Calculations on Rb$_3$TaCO$_8$ [Cm] with HSE06 hybrid DFT yield a density of 4.088 g/cm³, a mean distance to the nearest neighbour of 1.776 Å, a lattice constant a of 9.451 Å, a lattice constant b of 9.865 Å, a lattice constant c of 6.071 Å and a β of the conventional cell of 124.0 °.
With DFT (PBEsol), we obtain for Cs$_2$InCl$_5$ (cesium indium chloride) [P4/mmm] a bulk modulus of 12 GPa.
With r2SCAN+D3(BJ), we obtain for ZnS$_2$C$_2$Te$_6$F$_6$ [R$\bar{3}$] an energy of formation of -0.68 eV per atom.
With HSE06+D3(BJ), we obtain for TaTi$_2$S$_2$Se$_4$ [Cm] (same cell size and shape as TaSn$_2$S$_2$Se$_4$) a net moment of 0.11 μB per atom.
Calculations on Ti2Au3 [Cmcm] with r2SCAN meta-GGA yield a net moment of 0.38 μB per atom.
Calculations on MoPd$_3$ intermetallic [P6$_3$/mmc] with DFT (PBEsol) yield a bulk modulus of 238 GPa.
With PET-OMAD-S (machine-learned potential), we obtain for AgCuCoSn intermetallic [Pmmm] (sheared by +1.5% between the [010] and [100] axes) (remark: without LO-TO splitting) a top optical phonon of 221 cm⁻¹.
Calculations on Na$_2$CdBr$_4$ (sodium cadmium bromide) [Cmmm] (uniaxial strain ε = -2.25% along [001]) with r2SCAN meta-GGA (remark: doubtful) yield a hole mass (harmonic mean over directions) of 1.613 m_e.
With DFT (PBEsol), we obtain for RaSr$_2$Hg$_6$As$_6$ (radium strontium mercury arsenide) [P$\bar{3}$1m] (same cell size and shape as RaSr$_2$Cd$_6$As$_6$) a calculated band gap of 0.00 eV.
Calculations on ScGe$_2$InTe$_5$ [P3m1] with rev-vdW-DF2 yield a volume of 29.0 Å³ per atom.
Calculations on Be2STe [I-42d] with r2SCAN meta-GGA (remark: doubtful) yield a mean electron mass of 0.34 electron masses.
Calculations on Nb$_3$InO$_9$ (niobium indium oxide) [P6mm] with r2SCAN meta-GGA yield a density of states within about 0.4 eV of the Fermi level of 0.377 states/eV per atom.